Computed values

CoPdCu4Zn6 [I4/mmm] was studied in GGA-PBEsol, where its DOS within ~0.4 eV of EF equals 0.370 states/eV per atom.